## CuPd3Fe [C2/m]
EAM (force field) results
volume: 13.7 Å3/atom

## Sr2Cu3O5 [Cmmm], S substituting for O (site 2 of 3), 1 in 20
hybrid DFT (HSE06) results
near-Fermi-level density of states (DOS, window half-width ≈ 0.4 eV): 0.169 states/eV per atom

## L21 AlFe2Mn, Hg replacing Al, 1 in every 8 substituted
DFT-PBEsol results
remark: not the ground state
near-Fermi-level density of states (DOS, window half-width ≈ 0.4 eV): 1.059 states/eV per atom
spin polarization around the Fermi energy: 62.37 %
net magnetic moment of the simulation cell (spin only): 15.66 Bohr magnetons
maximum site-projected spin moment: 2.286 Bohr magnetons

## CoZr2S4(010) slab [Cm], d_slab = 5.4 Å
hybrid DFT (HSE06) results
remark: doubtful
electron work function: 4.17 eV

## Ca2MgAg3 [P-3m1], Ta substituting for Ca (site 2 of 3), 1 in 12
r2SCAN+SOC results
remark: doubtful: it includes the strain energy of another functional's geometry
ΔE_sub: 2.31 eV

## Ni4SrP2(110) slab [Cmmm], d_slab = 14.9 Å
hybrid DFT (HSE06) results
remark: doubtful: it includes the strain energy of another functional's geometry
surface energy σ: 1.29 J m-2

## HgZn2S2Te [P3m1], P substituting for Te (next to 4 Zn), 1 in 8
DFT (LDA) results
remark: doubtful
net magnetic moment of the simulation cell (spin only): 0.000 Bohr magnetons
maximum site-projected spin moment: 0.000 Bohr magnetons

## Cu2AlTeSe2 [Cmc21], (100) surface, 17.7 Å film
r2SCAN+D3(BJ) results
surface energy σ: 0.52 J m-2

## Pt2GeSi [Pmc21]
MACE-MPA-0 (machine-learned potential) results
shear modulus (VRH average): 53.81 GPa
Hill Young's modulus EH: 146.0 GPa
Poisson's ratio (Hill): 0.357
polycrystalline P-wave velocity: 4.347 km/s
transverse sound velocity vt of the polycrystalline aggregate: 2.052 km/s
elastic Debye temperature θD: 273.2 K

## Co3PdFe [Cmcm]
MACE-MPA-0 (machine-learned potential) results
formation energy from the elements: 0.04 eV per atom

## CuAu3(110) slab [Pmmm], d_slab = 8.1 Å
vdW-DF-cx results
remark: doubtful: it includes the strain energy of another functional's geometry
surface energy σ: 1.65 J m-2

## CdTl2GeS4(100) slab [I-42m], d_slab = 11.5 Å
PET-MAD-S 1.6 (machine-learned potential) results
surface energy σ: 0.22 J m-2